Simulation summary

reaction SiOH* → OH* + Si* on Mo/Si-terminated tetragonal MoSi2(110) by harmonic transition-state theory on r2SCAN+rVV10//rev-vdW-DF2 (remark: the same calculation in rev-vdW-DF2 missed its lab check on barriers; the barrier may be too low, as DFT didn't follow the whole path) → log10 k_fwd (s⁻¹) at 200 °C 2.9, log10 k_fwd (s⁻¹) at 300 °C 4.6, log10 k_fwd (s⁻¹) at 400 °C 5.8, log10 of the reverse rate coefficient in s⁻¹ per surface site at 300 °C, for unit coverages of the reacting species 5.7
CH₃C(C)CHC(CH)CH₃(ads) → CH₃C(CH)CHC(C)CH₂(ads) + H(ads) on the Ru(101̄5) surface by harmonic transition-state theory on optB88-vdW//rev-vdW-DF2 (remark: the same calculation in rev-vdW-DF2 missed its lab check on barriers) → log10 k_fwd (s⁻¹) at 200 °C 12.2, log10 k_fwd (s⁻¹) at 300 °C 12.3, log10 k_fwd (s⁻¹) at 400 °C 12.4, log10 of the reverse rate coefficient in s⁻¹ per surface site at 300 °C, for unit coverages of the reacting species 8.2
elementary step Al(CH₃)₂* + TiBr₄* → Al(CH₃)₂Br* + TiBr₃* on the Al-terminated (110) surface of γ-TiAl by harmonic transition-state theory on optB88-vdW//rev-vdW-DF2 (remark: the same calculation in rev-vdW-DF2 missed its lab check on barriers; a lower minimum lies just before the saddle) → log10 of the forward reaction rate per site in s⁻¹ at unit coverages and 200 °C 11.4, log10 of the forward reaction rate per site in s⁻¹ at unit coverages and 300 °C 11.5, log10 of the forward reaction rate per site in s⁻¹ at unit coverages and 400 °C 11.6
elementary step MoO(NH)Cl₄* → MoO(NH)Cl₃* + Cl* on β-Mo₂N(001) (Mo/N termination) by harmonic transition-state theory on RPBE//rev-vdW-DF2 → log10 k_fwd (s⁻¹) at 200 °C 11.7, log10 k_fwd (s⁻¹) at 300 °C 11.9, log10 k_fwd (s⁻¹) at 400 °C 12.0, log10 of the reverse rate coefficient in s⁻¹ per surface site at 300 °C, for unit coverages of the reacting species -14.5
Br atom transfer from adsorbed SiBrCH₃ to the Si-terminated C54-TiSi₂(111) surface, leaving SiCH₃* by harmonic transition-state theory on r2SCAN+rVV10//rev-vdW-DF2 (remark: the same calculation in rev-vdW-DF2 missed its lab check on barriers) → log10 k_fwd (s⁻¹) at 200 °C 8.7, log10 k_fwd (s⁻¹) at 300 °C 9.4, log10 k_fwd (s⁻¹) at 400 °C 10.0, log10 of the reverse rate coefficient in s⁻¹ per surface site at 300 °C, for unit coverages of the reacting species 9.6
reaction Ta((CH3)3CN)(N(CH3)2)2(NH3)* → Ta((CH3)3CN)(N(CH3)2)2(NH2)* + H* on N-terminated ε-TaN(10-11) by harmonic transition-state theory on rev-vdW-DF2 (remark: this method missed its lab check on barriers) → log10 k_fwd (s⁻¹) at 200 °C 5.8, log10 k_fwd (s⁻¹) at 300 °C 7.0, log10 k_fwd (s⁻¹) at 400 °C 7.8, log10 of the reverse rate coefficient in s⁻¹ per surface site at 300 °C, for unit coverages of the reacting species -2.2
H–P bond cleavage in PH* to form H* and P* on Ni-terminated δ-Ni₂Si(100) (axis convention b < a < c) by harmonic transition-state theory on rev-vdW-DF2 (remark: this method missed its lab check on barriers) → log10 k_fwd (s⁻¹) at 200 °C 12.7, log10 k_fwd (s⁻¹) at 300 °C 12.8, log10 k_fwd (s⁻¹) at 400 °C 12.9
the reaction SiF* → F* + Si* on Mo(321) by harmonic transition-state theory on optB88-vdW//rev-vdW-DF2 (remark: the same calculation in rev-vdW-DF2 missed its lab check on barriers) → log10 k_fwd (s⁻¹) at 200 °C 7.5, log10 k_fwd (s⁻¹) at 300 °C 8.4, log10 k_fwd (s⁻¹) at 400 °C 9.0, log10 of the reverse rate coefficient in s⁻¹ per surface site at 300 °C, for unit coverages of the reacting species 2.3
conversion of the ring species cyclo[CH(O)CH₂CH₂CHCHCH₂CH₂CH]* to cyclo[CCH(O)CH₂CH₂CHCHCH₂CH₂]* with release of H* onto Ir(111) by harmonic transition-state theory on r2SCAN+rVV10//rev-vdW-DF2 (remark: the same calculation in rev-vdW-DF2 missed its lab check on barriers) → log10 k_fwd (s⁻¹) at 200 °C 12.1, log10 k_fwd (s⁻¹) at 300 °C 12.3, log10 k_fwd (s⁻¹) at 400 °C 12.5, log10 of the reverse rate coefficient in s⁻¹ per surface site at 300 °C, for unit coverages of the reacting species 5.6
chain-breaking step C6* → CCCC* + C2* on the Si-terminated NbSi₂(101̄2) slab, chain-C6: a chain of bare carbon atoms by harmonic transition-state theory on r2SCAN+rVV10//rev-vdW-DF2 (remark: the same calculation in rev-vdW-DF2 missed its lab check on barriers) → log10 k_fwd (s⁻¹) at 200 °C 3.8, log10 k_fwd (s⁻¹) at 300 °C 5.5, log10 k_fwd (s⁻¹) at 400 °C 6.8, log10 of the reverse rate coefficient in s⁻¹ per surface site at 300 °C, for unit coverages of the reacting species 2.7
the reaction CH3CHC* → CH2CHC* + H* on Ni(111) by harmonic transition-state theory on optB88-vdW//rev-vdW-DF2 (remark: the same calculation in rev-vdW-DF2 missed its lab check on barriers) → log10 k_fwd (s⁻¹) at 200 °C 4.5, log10 k_fwd (s⁻¹) at 300 °C 5.9, log10 k_fwd (s⁻¹) at 400 °C 6.9, log10 of the reverse rate coefficient in s⁻¹ per surface site at 300 °C, for unit coverages of the reacting species 7.3
reaction chain-C6* → CCCCC* + C* on Si-terminated PtSi(011) (axes b < a < c), chain-C6: a chain of bare carbon atoms by harmonic transition-state theory on RPBE//rev-vdW-DF2 → log10 k_fwd (s⁻¹) at 200 °C -17.1, log10 k_fwd (s⁻¹) at 300 °C -12.0, log10 k_fwd (s⁻¹) at 400 °C -8.4, log10 of the reverse rate coefficient in s⁻¹ per surface site at 300 °C, for unit coverages of the reacting species 5.3
decomposition PH₃* → PH₂* + H* over MnP-structured RhSi (011), Si termination, axes b < a < c by harmonic transition-state theory on optB88-vdW//rev-vdW-DF2 (remark: the same calculation in rev-vdW-DF2 missed its lab check on barriers; the barrier may be too low, as DFT didn't follow the whole path) → log10 k_fwd (s⁻¹) at 200 °C 8.4, log10 k_fwd (s⁻¹) at 300 °C 9.1, log10 k_fwd (s⁻¹) at 400 °C 9.7, log10 of the reverse rate coefficient in s⁻¹ per surface site at 300 °C, for unit coverages of the reacting species 6.6, log10 of the reactive sticking probability at 300 °C 0.0
SiBrCH₃(ads) → CH₃(ads) + SiBr(ads) on TiSi(210) (Si termination, cell axes b < c < a) by harmonic transition-state theory on r2SCAN+rVV10//rev-vdW-DF2 (remark: the same calculation in rev-vdW-DF2 missed its lab check on barriers) → log10 k_fwd (s⁻¹) at 200 °C -1.4, log10 k_fwd (s⁻¹) at 300 °C 1.1, log10 k_fwd (s⁻¹) at 400 °C 2.9, log10 of the reverse rate coefficient in s⁻¹ per surface site at 300 °C, for unit coverages of the reacting species 8.4
WO₂(ads) → WO(ads) + O(ads) on the W(110) surface by harmonic transition-state theory on RPBE//rev-vdW-DF2 → log10 k_fwd (s⁻¹) at 200 °C 0.7, log10 k_fwd (s⁻¹) at 300 °C 2.9, log10 k_fwd (s⁻¹) at 400 °C 4.4, log10 of the reverse rate coefficient in s⁻¹ per surface site at 300 °C, for unit coverages of the reacting species 5.5, log10 of the reactive sticking probability at 300 °C 0.0
the reaction cyclo[CH2CH2CH2CHCH2CH2CHCH]* → cod* + H* on Al-terminated θ-CuAl2(001), cod: 1,5-cyclooctadiene by harmonic transition-state theory on optB88-vdW//rev-vdW-DF2 (remark: the same calculation in rev-vdW-DF2 missed its lab check on barriers; the surface itself rearranges) → log10 k_fwd (s⁻¹) at 200 °C 2.2, log10 k_fwd (s⁻¹) at 300 °C 4.1, log10 k_fwd (s⁻¹) at 400 °C 5.4, log10 of the reverse rate coefficient in s⁻¹ per surface site at 300 °C, for unit coverages of the reacting species 5.9